DFT results

3R-NbS<sub>2</sub> (R3m) by r2SCAN, from the optical spectrum → ω<sub>p</sub>,intra 2.90 eV
Hf<sub>3</sub>O<sub>12</sub>Pb<sub>4</sub>Ti (Pc) by r²SCAN → cell volume per atom 14 Å^3/atom
trirutile NiO<sub>6</sub>Ta<sub>2</sub>, temperature: 300 by Boltzmann equation in r2SCAN+U (remark: without scattering by spins) → average lattice thermal conductivity at 300 K (r2SCAN+U) 6.50 W/(m·K)
Tl4Cu6O5 (P31c) by r2SCAN+U → calculated E<sub>g</sub>^dir 1.71 eV, calculated band gap including spin-orbit coupling 1.24 eV
BaEr<sub>2</sub>O<sub>5</sub>Pt (Pnma) by r²SCAN → E<sub>form</sub> -3.0 eV atom⁻¹
CuTeCl5 (P4/n) by r2SCAN+U+rVV10 → cell volume per atom 25 Å^3/atom
ZnSb2 (P41212), (001) surface by r2SCAN+rVV10 → ionization potential 4.6 eV
SnYZn (P6<sub>3</sub>/mmc), gap: HSE06, wavelength: 365, period: 100, width: 30, height: 150 by PBEsol, with independent particles → n<sub>film</sub>(365 nm) 2.94, k (film, λ = 365 nm) 2.97